| Formula | Case | Method | Remark | Change in work function on coating [eV] |
|---|---|---|---|---|
| (110) face of bare molybdenum | ordered monolayer of the carboxylic acid C7H6O2 (R-COOH → RCOO* + ½ H2, R = phenyl), coverage 4.09 molecules nm⁻², 2 per surface cell | BEEF-vdW on rev-vdW-DF2 geometries | this kind of calculation missed its lab check; such changes were mostly too negative; a carboxylate has bent over, and binds through its carbon too | -0.75 |
| (0001) face of bare ruthenium | ordered monolayer of the thiol C12H26S (R-SH → RS* + ½ H2, R = dodecyl), coverage 4.54 molecules nm⁻², 2 per surface cell | r²SCAN+rVV10 on rev-vdW-DF2 geometries | this kind of calculation missed its lab check; such changes were mostly too negative | -2.01 |